reaction 1/2 [RuF5]2(g) + 5/2 H2(g) → Ru(s) + 5 HF(g) by r2SCAN+rVV10//rev-vdW-DF2 (remark: this method missed its lab check, putting depositions too far uphill) → electronic reaction energy -2.96 eV, reaction free energy with each gas at 1 bar (200 °C) -4.19 eV, reaction free energy with each gas at 1 bar (300 °C) -4.51 eV, reaction free energy with each gas at 1 bar (400 °C) -4.81 eV
reaction RuH2(PF3)4(g) + 3 [AlH(CH3)2]2(g) → RuAl6(s) + 4 PF3(g) + 4 H2(g) + 12 CH3(g) by RPBE//rev-vdW-DF2 (remark: this method missed its lab check, putting depositions too far uphill) → electronic reaction energy 21.09 eV, reaction free energy with each gas at 1 bar (200 °C) 9.08 eV, reaction free energy with each gas at 1 bar (300 °C) 6.90 eV, reaction free energy with each gas at 1 bar (400 °C) 4.74 eV
the reaction Ni(EtCp)2(g) + 6 SiH2Cl2(g) → NiSi2(s) + 2 cyclo[C(CCH2)CHCHCHCH](g) + 4 SiHCl3(g) + 7 H2(g) by optB88-vdW//rev-vdW-DF2 (remark: this method missed its lab check, putting depositions too far uphill) → electronic reaction energy 3.89 eV, reaction free energy with each gas at 1 bar (200 °C) -0.36 eV, reaction free energy with each gas at 1 bar (300 °C) -1.06 eV, reaction free energy with each gas at 1 bar (400 °C) -1.77 eV
reaction MoCl5(g) + 5/3 NH3(g) → Mo(s) + 5/6 N2(g) + 5 HCl(g), per Mo atom deposited by rev-vdW-DF2 (remark: this method missed its lab check, putting depositions too far uphill) → electronic reaction energy 2.07 eV, reaction free energy with each gas at 1 bar (200 °C) -0.35 eV, reaction free energy with each gas at 1 bar (300 °C) -0.75 eV, reaction free energy with each gas at 1 bar (400 °C) -1.16 eV